{"compound": "La-substituted wurtzite Al0.75Sc0.25N (2.08% cation-site substitution)", "system": "0 GPa, Al35Sc12LaN48 quasirandom supercell, single configuration", "method": "LDA", "remark": "not checked against measurements", "lattice constant a [Å]": 3.216, "lattice constant c [Å]": 4.976}
{"compound": "Mo", "space_group": "Im-3m", "system": "Ru on Mo's site", "method": "optB86b-vdW on r2SCAN geometries", "remark": "not checked against measurements", "solution energy (against bulk Ru) [eV]": 0.59}
{"compound": "gas-phase reaction Ti(CF3)(OMe)3 → Ti(OMe)3 + CF3", "method": "ωB97M(2)//PBE0-D3(BJ)", "bond dissociation enthalpy at 298 K [kJ/mol]": 260.8}
{"compound": "silicon", "system": "Se–Zn complex (Se_Si–Zn_Si), charge 0, atom: Se with 3 Si at 2.45 Å and 1 Zn at 2.63 Å, part of the defect", "method": "r2SCAN ΔSCF", "remark": "such values missed their lab check, which had only other elements; one k-point can split like atoms by about 0.3 eV; less sure, as charge may have moved towards the hole", "core-level Se 3d binding-energy shift (relative to Se on Si's site at charge 0) [eV]": 0.43, "final-state (screening) part of the Se 3d shift (relative to Se on Si's site at charge 0) [eV]": 0.23}
{"compound": "Ru(acac)2(CO)2 adsorbed on Ru(0001) precovered with 5.0 H per nm²", "system": "1.59 nm² cell, acac: acetylacetonate", "method": "rev-vdW-DF2", "remark": "the search may have missed a lower arrangement of the layer", "longest Ru-C bond length within the adsorbate [Å]": 2.10}
{"compound": "beta-silicon nitride", "system": "C at an interstitial site, charge state +2, Cs symmetry", "method": "RPBE at r2SCAN's lattice", "remark": "the structure may be metastable in r2SCAN", "mean distance from C to 2 N neighbours (for the defect's C) [Å]": 1.405}
{"compound": "O_Ti defect at a depth of 0.6 Å in Si/Ti-terminated C54-TiSi2(131)", "system": "unit cell with a < b < c, O leaves the site during geometry optimization", "method": "RPBE on rescaled rev-vdW-DF2 geometries", "remark": "the same calculation in rev-vdW-DF2 missed its lab check on pure metals; metastable, as the impurity lies lower away from the site", "substitution energy (O taken from gaseous H2O minus H2, Ti returned to solid Ti) [eV]": 1.55, "segregation energy (from the like site 4.6 Å deep, negative if this site is favored) [eV]": -2.16}
{"compound": "wurtzite Al0.67Sc0.33N with Y on 4.17% of the cation sites", "system": "stress-free, one quasi-random Al30Sc16Y2N48 cell", "method": "HSE06", "remark": "the same calculation in r2SCAN+rVV10 missed its lab check", "optical permittivity perpendicular to c": 4.83, "optical permittivity along c": 5.04}
{"compound": "amorphous InGaZnO4 (cooled at 3 K/ps)", "system": "defect-free, quenched sample 2", "method": "LAK ΔSCF on r2SCAN geometries", "remark": "such values missed their lab check; a learned potential made the glass", "change in the mean binding-energy difference O 1s less In 3d (relative to crystalline In2O3) [eV]": 0.20, "change in the mean binding-energy difference O 1s less Ga 2p (relative to crystalline β-Ga2O3) [eV]": -0.27, "change in the mean binding-energy difference O 1s less Zn 2p (relative to crystalline ZnO) [eV]": -0.38}
{"compound": "amorphous indium gallium zinc oxide (In:Ga:Zn = 4:2:3 in atomic ratio) with interstitial hydrogen", "system": "N = 168 atoms, sample 2", "method": "HSE06 + transition-state theory with r2SCAN prefactors", "remark": "a learned potential made the glass; the activation energy is too high, to judge by measurements", "activation energy of the defect's diffusivity (charge +1, 100 to 400 °C) [eV]": 1.50, "log10 of the diffusivity's Arrhenius prefactor in cm²/s (charge +1, 100 to 400 °C)": -0.7}
{"compound": "amorphous In-Zn oxide (In:Zn = 2:1)", "system": "O atom (bonded to 2 In and 2 Zn; 2.66 Å from the defect) at interstitial H (charge -1; as H on metal; nearest metals Zn at 1.6 Å, Zn at 1.7 Å, In at 3.0 Å, Zn at 3.3 Å and In at 3.4 Å)", "method": "r2SCAN", "remark": "not checked against measurements; a learned potential made the glass; usually not the lowest form at this charge; without the cell's charged background, about 0.2 eV higher per unit of positive charge; with the core hole its sign may differ", "initial-state O 1s binding-energy shift (relative to its element's mean in the defect-free film) [eV]": -0.50, "initial-state O 1s binding-energy shift (relative to the same atom without the defect) [eV]": -0.16}
{"compound": "GaN(0001), with three Cl for every four top Ga atoms", "system": "one impact of a neutral 25 eV Ne atom, incident along the normal, on a line that passes 1.42 Å from Cl 1.8 Å above the top and 0.16 Å from Ga 0.1 Å below the top, slab at 0 K, at the moment of the greatest force on the projectile", "method": "PBEsol on r2SCAN geometries", "remark": "not checked against measurements; one trajectory, not a mean", "potential energy (relative to the slab at rest and the projectile far away) [eV]": 9.76}
{"compound": "elementary step H2* + F* → HF* + H* on IrAl(110) with mixed Al/Ir termination", "method": "RPBE//rev-vdW-DF2", "remark": "not checked against measurements", "reaction energy (each species adsorbed separately) [eV]": -0.10}
{"compound": "hydroxylated m-HfO2(-111) with 2.3 terminal and 2.3 bridging OH groups per nm²", "system": "band of the O-H stretch of OH bonded to Hf (one mode per cell) at the reacting site after the step Mo(CO)6 → Mo(CO)5* + CO, A_cell = 1.3 nm²", "method": "r2SCAN+rVV10", "remark": "such values missed their lab check in r2SCAN+rVV10; the product may have lower forms", "harmonic wavenumber [cm-1]": 3805, "anharmonic wavenumber (Morse estimate) [cm-1]": 3619, "harmonic wavenumber with D in place of H [cm-1]": 2769}
{"compound": "clean Cu(111)", "system": "C atom (in CO; bonded to O, and to 3 Cu of the surface) of reacted COS (split into CO (on Cu) and S (on Cu)), surface coverage 1.14 nm⁻²", "method": "RPBE ΔSCF on r2SCAN+rVV10 geometries", "remark": "its lab check passed, but had no case like this; other products may be lower", "core-level C 1s binding energy (from the Fermi level, calibrated to one measured line) [eV]": 285.57}
{"compound": "gaseous dicobalt hexacarbonyl tert-butylacetylene (CCTBA)", "system": "C atom (bonded to H, C and 2 Co), molecule in isolation", "method": "r2SCAN ΔSCF on r2SCAN+rVV10 geometries", "core-level C 1s binding energy (from the vacuum level, calibrated to one measured line) [eV]": 290.19, "core-level C 1s binding-energy shift (relative to C bonded to 4 H in gaseous CH4) [eV]": -0.65, "initial-state part of the C 1s shift (relative to C bonded to 4 H in gaseous CH4) [eV]": 1.79, "final-state (screening) part of the C 1s shift (relative to C bonded to 4 H in gaseous CH4) [eV]": -2.44}
{"compound": "a Si dangling bond (backed by two Si and one O) near the interface of HfO2/SiO2 on Si(001)", "system": "0.6 Å into the Si from interface 1, the upper (001) face of Si against SiO2, total charge 0, reaction: Si• + HF → Si-F + H", "method": "HSE06", "remark": "one path at one site in one model; the released atom ends up bonded, not free; not checked against measurements", "energy of the transition state relative to the neutral dangling bond alone and HF in the gas [eV]": 0.98, "energy of the final state relative to the neutral dangling bond alone and HF in the gas [eV]": -0.69, "reaction energy from separated reactants to separated products [eV]": -0.02}
{"compound": "initially bare TiN(100), then modified (N replaced by O: 5.6 per nm²)", "system": "recoil ejection of O from the surface, kick along the outward normal to the O atom, which has 5 O-Ti bonds to the surface and lies 0.16 Å below the highest atom, 0.71 nm² cell at 0 K", "method": "PBEsol on r2SCAN geometries", "remark": "not checked against measurements", "frozen-atom removal energy (to take neutral O far away with every atom frozen) [eV]": 8.56}
{"compound": "gaseous ZrH2", "system": "name: zirconium dihydride", "method": "PBE0-D3(BJ)//ωB97X-D3(BJ)", "remark": "the singlet is spin-contaminated, so the true gap is probably about twice this", "electronic energy of the singlet relative to the triplet [eV]": 0.15}
{"compound": "gas-phase dissociative electron attachment e⁻ + GeMe2(CF3) → GeMe(CF3)⁻ + CH3", "method": "ωB97M-V//ωB97X-D3(BJ)", "remark": "not checked against measurements", "thermochemical threshold energy at 0 K [eV]": 0.66}
{"compound": "an O vacancy near the interface of amorphous HfO2 on amorphous SiO2", "system": "2.7 Å into the amorphous HfO2 from interface 1, total charge 0, reaction: the O vacancy + H2 → 2 H on its cations", "method": "r2SCAN", "remark": "one path at one site in one model; not checked against measurements", "forward barrier [eV]": 0.12, "reverse barrier [eV]": 2.63, "reaction energy (final less initial state) [eV]": -2.51}
{"compound": "2H-tungsten diselenide", "system": "Bi on the Se site", "method": "HSE06", "remark": "spin-orbit coupling matters here, and is left out; not checked against measurements", "transition level above valence band (0/-1) [eV]": 0.26, "transition level below conduction band (0/-1) [eV]": 1.26}
{"compound": "reaction AcOH(g) → HOCO(g) + CH3(g)", "system": "parent molecule: acetic acid", "method": "B2GP-PLYP-D3(BJ)//ωB97X-D3(BJ)", "remark": "not checked against measurements", "bond dissociation energy at 0 K [eV]": 3.96}
{"compound": "SiOₓ glass (x = 1.5, simulated as Si44O66)", "system": "reaction Si-O + H2O → Si-OH + H-O of one molecule with one Si-O bond, 3 typical bonds, averaged", "method": "PBE0-D3(BJ) on r2SCAN+rVV10 geometries", "remark": "the same calculation in r2SCAN+rVV10 missed its lab check on reaction energies; the glass is a bond-switching model; at some sites the attacked bond doesn't fully break", "reaction energy (from the free gas and the empty glass, negative if favourable) [eV]": 0.56}